First-principles data

1. clean (111) surface of copper, bis(cyclopentadienyl)cobalt adsorbed on a full inhibitor layer of acetic acid (bound by AcOH → C2H3O2* + ½ H2; 6.7 per nm²), 1.48 nm² supercell: transition-state theory on optB88-vdW//r2SCAN+rVV10 (remark: not checked against measurements; with estimated vibrations) decadic logarithm of the molecular desorption rate constant in s⁻¹ at 150 °C 10.4, decadic logarithm of the molecular desorption rate constant in s⁻¹ at 250 °C 11.6, decadic logarithm of the molecular desorption rate constant in s⁻¹ at 350 °C 12.3
2. methylated amorphous SiO2 as a model for SiOCH, with 2.8 Si–CH3 nm⁻² and 1.4 OH nm⁻², tricarbonyl(trimethylenemethane)ruthenium adsorbed on a full inhibitor layer of HCOOH (bound by HCOOH + OH* → CHO2* + H2O; 1.4 per nm²), less one molecule per cell,, 1.45 nm² supercell: transition-state theory on r2SCAN+rVV10 (remark: not checked against measurements; one patch of a glass that a learned potential made; the slab may have a lower form; with estimated vibrations) decadic logarithm of the molecular desorption rate constant in s⁻¹ at 150 °C 12.5
3. amorphous HfO2 with 6.7 OH per nm², tricarbonyl(trimethylenemethane)ruthenium adsorbed on a full inhibitor layer of bis(dimethylamino)dimethylsilane (bound by SiMe2(NMe2)2 + H* → SiC4H12N* + C2H7N; 1.7 per nm²), 1.19 nm² cell: transition-state theory on HSE06-D3(BJ)//r2SCAN+rVV10 (remark: not checked against measurements; one patch of a glass that a learned potential made; with estimated vibrations) decadic logarithm of the molecular desorption rate constant in s⁻¹ at 150 °C 11.6, decadic logarithm of the molecular desorption rate constant in s⁻¹ at 250 °C 12.7
4. pristine TiN(100), (benzene)(1,3-cyclohexadiene)ruthenium adsorbed on a full inhibitor layer of acetylacetone (enol) (bound by Hacac → C5H7O2* + ½ H2; 3.4 per nm²), 1.78 nm² supercell: transition-state theory on optB88-vdW//r2SCAN+rVV10 (remark: not checked against measurements; its electronic state is in doubt; with estimated vibrations) decadic logarithm of the molecular desorption rate constant in s⁻¹ at 150 °C 10.2, decadic logarithm of the molecular desorption rate constant in s⁻¹ at 250 °C 11.7, decadic logarithm of the molecular desorption rate constant in s⁻¹ at 350 °C 12.7
5. amorphous Al2O3 surface with an OH density of 7.2 nm⁻², full inhibitor layer of pyridine (bound by pyridine → pyridine*), inhibitor coverage 0.9 nm⁻² (molecules), 1.11 nm² cell: transition-state theory on r2SCAN+rVV10 (remark: this method missed its lab check on layers' densities and losses; one more molecule would fit; one patch of a glass that a learned potential made; the slab has a lower form) decadic logarithm of the molecular desorption rate constant in s⁻¹ at 150 °C 1.4, decadic logarithm of the molecular desorption rate constant in s⁻¹ at 250 °C 4.4, decadic logarithm of the molecular desorption rate constant in s⁻¹ at 350 °C 6.5, decadic logarithm of the molecular desorption rate constant in s⁻¹ at 450 °C 7.9
6. amorphous Si3N4 surface with 4.3 NH2 nm⁻² and 4.3 NH nm⁻², tricarbonyl(trimethylenemethane)ruthenium adsorbed on a full inhibitor layer of dichlorodimethylsilane (bound by SiMe2Cl2 + H* → SiC2H6Cl* + HCl; 2.6 per nm²), 1.16 nm² supercell: transition-state theory on ωB97M-V//r2SCAN+rVV10 (remark: not checked against measurements; one patch of a glass that a learned potential made; the slab has a lower form; with estimated vibrations) decadic logarithm of the molecular desorption rate constant in s⁻¹ at 150 °C 11.6, decadic logarithm of the molecular desorption rate constant in s⁻¹ at 250 °C 12.8
7. clean (110) surface of tungsten, Mo(CO)6 adsorbed on a full inhibitor layer of thiophene (bound by thiophene → C4H4S*; 2.7 per nm²), less one molecule per cell,, 1.48 nm² supercell: transition-state theory on rev-vdW-DF2//r2SCAN+rVV10 (remark: not checked against measurements; with estimated vibrations) decadic logarithm of the molecular desorption rate constant in s⁻¹ at 150 °C 12.2
8. H/Si(100)-(2×1) at one H per dimer atom, acetylacetone (enol) adsorbed, 1.18 nm² supercell: transition-state theory on optB88-vdW//r2SCAN+rVV10 (remark: not checked against measurements) decadic logarithm of the molecular desorption rate constant in s⁻¹ at 150 °C 12.1, decadic logarithm of the molecular desorption rate constant in s⁻¹ at 250 °C 13.0
9. bare Ru(0001), tricarbonyl(trimethylenemethane)ruthenium adsorbed on a full inhibitor layer of pyridine (bound by pyridine → pyridine*; 2.5 per nm²), 1.57 nm² cell: transition-state theory on rev-vdW-DF2//r2SCAN+rVV10 (remark: not checked against measurements; with estimated vibrations) decadic logarithm of the molecular desorption rate constant in s⁻¹ at 150 °C 12.4
10. hydrogen-passivated Si0.5Ge0.5(100)-(2×1) surface with a single H on every dimer atom, methylsilane adsorbed, 1.22 nm² supercell: transition-state theory on optB88-vdW//r2SCAN+rVV10 (remark: not checked against measurements; one random arrangement of the alloy) decadic logarithm of the molecular desorption rate constant in s⁻¹ at 150 °C 12.2, decadic logarithm of the molecular desorption rate constant in s⁻¹ at 250 °C 12.7, decadic logarithm of the molecular desorption rate constant in s⁻¹ at 350 °C 13.0
11. hydroxylated m-ZrO2(-111) with 4.5 × 10¹⁴ bridging OH/cm², HfCl4 adsorbed on a full inhibitor layer of acetylacetone (enol) (bound by Hacac + OH* → C5H7O2* + H2O; 3.0 per nm²), 1.33 nm² supercell: transition-state theory on ωB97M-V//r2SCAN+rVV10 (remark: not checked against measurements; the adsorbed precursor has a lower state, perhaps behind a barrier; with estimated vibrations) decadic logarithm of the molecular desorption rate constant in s⁻¹ at 150 °C 12.8